- clean (0001) surface of ruthenium in comparison with amorphous SiO2 bearing 4.1 OH per square nanometer, initial uptake of RuO4 after the inhibitor benzotriazole (100 Pa; a full layer wherever it stays), p_precursor = 10 Pa: transition-state theory on optB88-vdW//r2SCAN+rVV10 (no better than guessing on published processes) (remark: r2SCAN+rVV10 missed its lab check on sticking probabilities; first steps on ideal surfaces, not a film's selectivity; one patch of a glass that a learned potential made; the limits are for a further step that takes 1 s or no time; the slab has a lower form; this approach missed its lab check on selectivity; uptake on Ru(0001) may be too high; uptake on SiO2 may be too low) minimum log10 ratio of the uptake rate on Ru(0001) to that on SiO2 at 150 °C 10.1, minimum log10 ratio of the uptake rate on Ru(0001) to that on SiO2 at 250 °C 4.7, minimum log10 ratio of the uptake rate on Ru(0001) to that on SiO2 at 350 °C 4.5, upper bound on log10 of the uptake-rate ratio, Ru(0001) to SiO2, at 150 °C 22.2, upper bound on log10 of the uptake-rate ratio, Ru(0001) to SiO2, at 250 °C 9.9, upper bound on log10 of the uptake-rate ratio, Ru(0001) to SiO2, at 350 °C 10.9